DFT results

formula; symmetry; case; theory; remark; result
RbCuAmS3; Cmcm, No. 63; -; r2SCAN+rVV10; -; net magnetization 0.00 μB/atom
Gd2W2O9; Cmcm; 155Gd Mössbauer spectrum; r2SCAN meta-GGA; -; average Mössbauer isomer shift (IS) referenced to a source in a matrix of SmPd3 0.60 mm/s
Dion–Jacobson RbPrNb2O7; Imma, No. 74; -; r2SCAN shifted to the HSE06 gap; 4f levels left out; "energy at which direct absorption first reaches 1 per micrometre 3.84 eV; calculated absorption onset relative to the band gap 0.39 eV; energy at which direct absorption first reaches 10 per micrometre 5.18 eV; absorption coefficient at 589 nm from direct transitions 0.00 per μm; limiting efficiency of a 0.5-micrometre-thick solar cell based on the direct absorption spectrum 0.3 %"
Y2Co5Ni12; R-3m, No. 166; -; r2SCAN meta-GGA; -; ΔE_f -0.15 eV per atom
NaLaHgF6; P3; -; r2SCAN meta-GGA; -; "La NQCC (absolute value) 13.9 MHz; position of the highest-frequency peak in the lanthanum NQR spectrum 2.98 MHz"
Ba5Re3O15Cl; P6_3cm, No. 185; -; r2SCAN shifted to the HSE06 gap; -; "RI at 589 nm (polarization ⊥ c) 2.09; index of refraction for c-polarized light (589 nm) 2.00"
NaInNpCl6; P-31c, No. 163; -; r2SCAN+U; -; "distance between the nearest neptunium and chlorine atoms 2.62 angstrom; distance between the nearest sodium and chlorine atoms 2.80 angstrom; distance between the nearest indium and chlorine atoms 3.16 angstrom"
Ba2SnOF6; Cc, No. 9; -; r2SCAN meta-GGA; -; m_e* 0.71 m₀
Sc2NiP2; P6_3/mmc, No. 194; -; r2SCAN meta-GGA; -; "Sc 3d PDOS at E_F (states/eV/Sc atom) 0.54; Ni 3d PDOS at E_F (states/eV/Ni atom) 0.32; P 3p PDOS at E_F (states/eV/P atom) 0.084"
LiCrV2O7; C2, No. 5; -; r2SCAN+U; -; "average Bader charge of Li 0.92 e; average Bader charge of Cr 1.97 e; average Bader charge of V 2.31 e; average Bader charge of O -1.07 e"
La2Pd4Ga3; Cmce, No. 64; -; r2SCAN meta-GGA; -; atomic volume 19.2 Å^3/atom
TiZn2Al; P4/mmm, No. 123; -; r2SCAN meta-GGA; -; "shear modulus G 81.6 GPa; Young's modulus E 198 GPa; Poisson's ratio ν 0.21; density ρ 5.79 g/cm3; inverse volume compressibility 116 GPa; A^U 0.14"